amorphous Ta2O5 surface with an OH density of 4.7 nm⁻², full inhibitor layer of aniline (bound by aniline + OH* → C6H6N* + H2O), 1.27 nm² supercell, coverage of 3.9 molecules/nm² by optB88-vdW//r2SCAN+rVV10 (remark: r2SCAN+rVV10 missed its lab check on layers' densities and losses; one patch of a glass that a learned potential made; the full layer is unfavourable at 200 °C and 100 Pa; the slab has a lower form) => mean reaction energy per molecule -0.01 eV, reaction energy of putting back the most weakly held molecule 0.18 eV
interstitial H in amorphous In-Ga-Zn oxide (In:Ga:Zn = 1:1:4), 156-atom sample no. 1, Fermi level at the conduction band minimum, against ½H2 by HISS (remark: a learned potential made the glass; not checked against measurements) => formation energy at the most stable site (charge +1) -0.65 eV, formation energy at the most stable site (charge -1, counting only the hydride at -1) 0.52 eV, formation energy at the most stable site (charge -1, as a hydroxyl beside two trapped electrons) -0.12 eV
heterobilayer with MoS2 on top of polar CuInP2Se6, 2×2 top layer, 1×1 polar bottom layer strained to fit, its intrinsic dipole pointing to MoS2 above its Cu side by rev-vdW-DF2 (remark: not checked against measurements) => conduction band offset (MoS2's edge minus the polar layer's) 0.089 eV, conduction band edge of MoS2 relative to the vacuum below the polar layer -4.622 eV
loss of one H atom from adsorbed NH3 to the Mo(110) surface, leaving NH2* and H*, at a bromine precoverage of 6.2 atoms per nm², surface cell area 1.12 nm² by harmonic transition-state theory on RPBE//rev-vdW-DF2 (remark: any barrier to entering the layer is left out) => log10 of the reaction probability per collision from the gas (300 °C, if the layer doesn't block it) -7.9
gas-phase dissociative ionization e⁻ + i-C3F7I → CF3CICF3 + F⁺ + 2 e⁻, parent molecule: heptafluoro-2-iodopropane by r2SCAN-D4//ωB97X-D3(BJ) => thermochemical threshold energy at 0 K 21.80 eV
gas-phase dissociation SiH2(iPr)⁺ → SiH(iPr) + H⁺ by ωB97M-V//ωB97X-D3(BJ) (remark: not checked against measurements) => dissociation energy at 0 K 9.36 eV
baddeleyite-type hafnium oxide, Se_O, most favourable atomic arrangement for each defect charge by r²SCAN (remark: not checked against measurements) => relaxation volume (charge -1, Fermi level at the valence band top) 9.3 Å³, relaxation volume (charge -1, Fermi level at the conduction band bottom) 8.4 Å³
reaction Co(acac)* + O* → Co(CH3C(O)CHC(CH2)O)* + OH* on Co(0001), acac: acetylacetonate by r2SCAN+rVV10//rev-vdW-DF2 (remark: this method puts whole depositions too far uphill) => reaction energy (each species adsorbed separately) -0.35 eV
dissociative electron ionisation of an isolated IrF6 molecule giving neutral IrF5, F⁺ and 2 outgoing electrons by B2GP-PLYP-D3(BJ)//ωB97X-D3(BJ) (remark: not checked against measurements; includes a large, rough spin-orbit shift) => thermochemical threshold energy at 0 K 20.44 eV
reaction Si2H6* → 2 SiH3* on Si-terminated tetragonal MoSi2(112) precovered with 12.1 O per nm², surface cell area 1.24 nm² by optB88-vdW//rev-vdW-DF2 (remark: the same calculation in rev-vdW-DF2 missed its lab check on clean surfaces' barriers; the layer has a lower arrangement that the search missed; the surface itself rearranges; the layer rearranges into a lower form than its reference; may include a further rebuilding of the surface; only an estimate, as no saddle converged; it binds differently on the clean surface) => energy of the transition state less that on the clean surface, both relative to the gas 1.27 eV
elementary step SiFI2* + * → SiFI* + I* on CoSi2(111) with Si termination by rev-vdW-DF2 => Si-I distance in the transition state (breaking bond) 2.71 Å, magnitude of the transition state's imaginary frequency (rigid slab) 20 cm-1, net Bader charge on the adsorbate in the transition state -0.08 e, zero-point correction to the forward barrier -0.01 eV
amorphous indium gallium zinc oxide with an atomic ratio of In:Ga:Zn = 2:1:1, Zn atom (bonded to 4 O at 1.89 to 2.05 Å), pristine, quenched model 6 by r²SCAN (remark: such values missed their lab check; a learned potential made the glass) => quadrupole coupling C_Q of ⁶⁷Zn 28.3 MHz, field-gradient asymmetry η 0.06
polar o-phase of ZrO2 (Pca2₁), (111) film, -3% biaxial strain, lowest-barrier unconstrained switching path found, 32 f.u. by PBEsol (remark: not checked against measurements; the path passes a structure below both polar states) => switching barrier 15.9 meV per formula unit
gas-phase silylation MoO2(acac)2 + Si2H6 → MoO2(SiH3)(acac) + SiH3OC(CH3)(CHC(CH3)(O)), acac: acetylacetonate by ωB97X-D3(BJ) (remark: a species has a lower, rearranged form) => Mo-Si distance (new bond in the first product) 2.55 Å, Mo-Si Mayer bond order (new bond in the first product) 0.94, Hirshfeld charge on the Mo in the first product 0.80 e
WOF4 + AlH3 → WH(O)F3 + AlH2F ligand-exchange transition state in the gas phase, elementary reaction 2 of 2 in the spin-singlet route by ωB97X-D3(BJ) => Al-F distance (bond that the reaction forms) 1.69 Å, Al-F Mayer bond order (bond that the reaction forms) 0.88
silicon, H_i-O_i, total magnetic moment 0 μB for q = +1 and 1 μB for q = 0 by HSE06 (remark: one charge is never the lowest (negative U)) => transition level above valence band (+1/0) 0.97 eV, transition level below conduction band (+1/0) 0.17 eV
clean TiN(100) slab, surface Ti atom (bonded to 5 N, and to S of the adsorbate; 0.1 Å below the adsorbate-free surface's top heavy atom) beside intact adsorbed EtSH, surface coverage 0.86 nm⁻² by r2SCAN ΔSCF on r2SCAN+rVV10 geometries (remark: its lab check passed, but had no case like this) => core-level Ti 2p3/2 binding-energy shift (relative to the substrate's own line) 0.08 eV, initial-state part of the Ti 2p3/2 shift (relative to the substrate's own line) 0.15 eV, final-state (screening) part of the Ti 2p3/2 shift (relative to the substrate's own line) -0.07 eV
gas-phase reaction Se(OiPr)2 → SeH(OiPr) + Me2CO by ωB97M-V//PBE0-D3(BJ) (remark: not checked against measurements) => activation enthalpy at 298 K (one step) 228.5 kJ/mol, Gibbs energy of activation at 298 K and 1 bar (one step) 228 kJ/mol, Gibbs energy of activation at 500 K and 1 bar (one step) 228 kJ/mol, Gibbs energy of activation at 700 K and 1 bar (one step) 228 kJ/mol
beta-silicon carbide, Ni_C, q = +2, Ni relaxed into a vacancy–Ni_i-like complex, phonon–electron scattering omitted, n_def = 1 × 10^20 cm^-3 by PBEsol (partly with r2SCAN force constants) + T-matrix and Boltzmann transport (remark: the same calculation in r2SCAN missed its lab check on dopants that give free carriers; may not be converged in the phonon mesh; from a small supercell, whose images affect the defect strongly) => lattice thermal conductivity at 300 K (with only the defect's mass change) 250 W/(m K)
first transition state in the aqueous cleavage of the Si-O bond of Si(CH3)2-O in the ring Si(CH3)2O(SiH2O)2 (a cluster model of a low-k organosilicate) by OH⁻, 3 further explicit waters, etchant at 1 mol/L, associative path; at this point: Si-O forms by ωB97M-V/SMD//B3LYP-D4 => Si-O Wiberg bond order (bond to the leaving group) 0.63, intrinsic atomic orbital charge on the central Si 1.68 e, intrinsic atomic orbital charge on the leaving O -1.02 e, Si-O Wiberg bond order (forming bond) 0.14
TiO2/ZrO2 superlattice (anatase structure, (001) orientation), fully relaxed P21/m cell, repeat of 2 + 2 cation layers by r2SCAN+rVV10 (remark: not checked against measurements) => mean bond length of Zr 2.076 Å, shortest bond of Zr 2.033 Å, effective coordination number of Zr 5.8, largest displacement of Zr from its ideal site 0.22 Å, mean bond length of Ti 1.946 Å, shortest bond of Ti 1.841 Å
bare α-Al2O3(0001), C atom (bonded to 2 H, O and C) of intact adsorbed EtOH, coverage 0.73 per nm² by HSE06 ΔSCF on r2SCAN+rVV10 geometries => core-level C 1s binding energy (from the vacuum level of the adsorbate-free surface, calibrated to one measured line) 292.66 eV
Mn interstitial inside the layer of free-standing monolayer 2H-WSe2 by r2SCAN+rVV10 (remark: the same atoms are lower as another defect; not checked against measurements) => formation energy when neutral (from α-Mn) 3.40 eV
disilicon dinitride oxide [Cmc21, orthorhombic], B_Si-V_O, charge -1, atom: Si with 3 N at 1.84 to 1.86 Å, 1.3 Å from the defect by r2SCAN ΔSCF (remark: such values missed their lab check; the frozen core may make Si's shifts 10 to 20% too large) => core-level Si 2p binding-energy shift (relative to the perfect crystal) -2.76 eV, initial-state part of the Si 2p shift (relative to the perfect crystal) -2.31 eV, final-state (screening) part of the Si 2p shift (relative to the perfect crystal) -0.45 eV